DFT results

At the PBEsol level, AlB<sub>4</sub>N<sub>5</sub> [I-4] ([001] axis strained uniaxially by +1.5%) shows an atomic volume of 6.7 Å^3/atom.
According to r²SCAN, Ca6IrO [P-31m] has a formation energy from the elements of -0.75 eV per atom.